## gas-phase abstraction WH2Cp2 + O → WHCp2 + OH
ωB97X-D3(BJ) results
activation entropy at 298 K and 1 bar (from separated reactants, triplet path): -97.3 J/(mol K)
zero-point contribution to the activation enthalpy (from separated reactants, triplet path): -5.9 kJ/mol

## ligand-exchange pathway from W(CH3)6 + GeH4 to WH(CH3)5 + GeH3CH3 in the gas phase
ωB97X-D3(BJ) results
activation entropy at 298 K and 1 bar (from separated reactants, singlet path): -181.8 J/(mol K)
zero-point contribution to the activation enthalpy (from separated reactants, singlet path): 18.8 kJ/mol

## gas-phase protonolysis Sn(N(CH3)2)4 + N2H4 → Sn(N(CH3)2)3(NH2NH) + HN(CH3)2
ωB97X-D3(BJ) results
activation entropy at 298 K and 1 bar (from separated reactants, singlet path): -177.2 J/(mol K)
zero-point contribution to the activation enthalpy (from separated reactants, singlet path): -1.6 kJ/mol

## gas-phase protolysis ScCp2Cl + HCOOH → Sc(HCOO)CpCl + CpH
ωB97X-D3(BJ) results
activation entropy at 298 K and 1 bar (from separated reactants, singlet path): -191.2 J/(mol K)
zero-point contribution to the activation enthalpy (from separated reactants, singlet path): -8.0 kJ/mol

## homogeneous gas-phase protolytic reaction between BBr2OCH3 and CH3OH producing BBr(OCH3)2 and HBr
ωB97X-D3(BJ) results
activation entropy at 298 K and 1 bar (from separated reactants, singlet path): -173.7 J/(mol K)
zero-point contribution to the activation enthalpy (from separated reactants, singlet path): -0.2 kJ/mol

## gas-phase reaction CoCp(CO)2 + Si(OH)(OSiH3)3 → Co(OH)(CO)2 + Si(OSiH3)3(cyclo[CHCHCHCHCH]), second reactant: a molecular model of a lone silanol; surface modeled: silica
ωB97X-D3(BJ) results
remark: another of the model's groups binds in the highest saddle, which may lie too low
activation entropy at 298 K and 1 bar (from separated reactants, triplet path): -221.7 J/(mol K)
zero-point contribution to the activation enthalpy (from separated reactants, triplet path): -3.2 kJ/mol

## the gas-phase reaction MoCp2 + C6H5OH → MoH(OC6H5)Cp2, second reactant: a molecular model of a phenolic hydroxyl; surface modeled: an oxidised carbon mask, or a resist
ωB97X-D3(BJ) results
activation entropy at 298 K and 1 bar (from separated reactants, triplet path): -173.5 J/(mol K)
zero-point contribution to the activation enthalpy (from separated reactants, triplet path): -6.1 kJ/mol

## homogeneous gas-phase protolytic reaction between Mo(NH2)Cl4 and NH3 producing Mo(NH2)2Cl3 and HCl
ωB97X-D3(BJ) results
activation entropy at 298 K and 1 bar (from separated reactants, doublet path): -155.6 J/(mol K)
zero-point contribution to the activation enthalpy (from separated reactants, doublet path): -2.5 kJ/mol

## gas-phase ligand exchange Hf(N(CH3)2)3Cp + SiH2Cl2 → Hf(N(CH3)2)2CpCl + SiH2ClN(CH3)2
ωB97X-D3(BJ) results
activation entropy at 298 K and 1 bar (from separated reactants, singlet path): -237.9 J/(mol K)
zero-point contribution to the activation enthalpy (from separated reactants, singlet path): 15.7 kJ/mol

## ligand-exchange pathway from TiH3I + SiH4 to TiH4 + SiH3I in the gas phase
ωB97X-D3(BJ) results
activation entropy at 298 K and 1 bar (from separated reactants, singlet path): -140.7 J/(mol K)
zero-point contribution to the activation enthalpy (from separated reactants, singlet path): 8.0 kJ/mol

## the gas-phase protolysis SiH2Cl2 + PH3 → PH2SiHCl2 + H2
ωB97X-D3(BJ) results
activation entropy at 298 K and 1 bar (from separated reactants, singlet path): -146.0 J/(mol K)
zero-point contribution to the activation enthalpy (from separated reactants, singlet path): -2.7 kJ/mol

## ligand-exchange pathway from Al(CH3)2Cl + SnCl4 to Al(CH3)Cl2 + Sn(CH3)Cl3 in the gas phase
ωB97X-D3(BJ) results
activation entropy at 298 K and 1 bar (from separated reactants, singlet path): -186.8 J/(mol K)
zero-point contribution to the activation enthalpy (from separated reactants, singlet path): 5.0 kJ/mol